According to r²SCAN+rVV10, Co2Al2S5 [Pm] has an energy above competing phases of 19 meV/atom.

At the r²SCAN+rVV10 level, hexagonal ZrScS2 [P63/mmc, no. 194] shows a volume of 18 Å³/atom.

At the r2SCAN level, rhombohedral MnGeO3 (manganese metagermanate) [R3c, no. 161] shows a density of 5.92 g/cm³, an energy above competing phases of 89 meV/atom and a cohesive energy of 4.93 eV/atom. As measured, MnGeO3 (orthopyroxene (enstatite type), Pbca) has a density of 4.777 g/cm³ (X-ray lattice constants).

At the r2SCAN level, monoclinic W2InYN6 [C2/c, no. 15] shows a formation energy of -0.7 eV/atom.

At the r²SCAN+rVV10 level, monoclinic GeV2S4 [Pm, no. 6] shows a volume of 18 Å³/atom.

According to HSE06, monoclinic MgB12H9 [C2/m, no. 12] has a calculated band gap of 5.2 eV.

According to r²SCAN+rVV10, cubic AlWMn2 [Fm-3m, no. 225] has a net magnetic moment of 1.3 μB/atom.

According to r²SCAN+DMFT at 600 K with a fixed double counting, paramagnetic, orthorhombic Pd5CoGe3 [Pmm2, no. 25] (double counting: fixed, bands: r2scan, kelvin: 600) has a paramagnet's gap by DMFT of 0.0 eV, a paramagnet's largest lasting local moment along one axis by DMFT of 1.55 μB and a largest instantaneous local moment along one axis by DMFT of 1.83 μB.

According to r²SCAN+rVV10, CoFeSe3 [R3c] has a largest atomic moment of 1.62 μB, a magnetisation of 0.02 T, a size of the spin polarisation at Fermi level of 46 % and a lead of parallel spins over the best other order of -33 meV per magnetic atom.

At the r2SCAN level, SrTiO [P4/nmm] shows a density of 4.80 g/cm³, an energy above competing phases of 97 meV/atom, a cohesive energy of 5.01 eV/atom and a states at Fermi level of 0.47 per eV per atom.

According to r2SCAN, hexagonal HoLiGe [P-62m, no. 189] has a formation energy of -0.8 eV/atom.

According to r2SCAN, SrCaFeNbO6 [Cc] has a largest altermagnetic splitting of 0.45 eV, a mean altermagnetic splitting of 0.093 eV and a lead of the best altermagnetic order over the best other of 19.8 meV per magnetic atom.

According to r2SCAN, trigonal Mo2AlN5 [P3m1, no. 156] has a formation energy of -0.7 eV/atom.

At the r²SCAN+U level, triclinic Fe7Li5O3F13 [P1, no. 1] shows a shear modulus of 25 GPa and a Young's modulus of 67 GPa.

According to r2SCAN, cubic Ni23La6 (3 1 1) [Fm-3m, no. 225] has a surface energy of 1.6 J/m2.

According to r2SCAN, rhombohedral Co3Mn2Ge [R-3m, no. 166] has a formation energy of -0.2 eV/atom.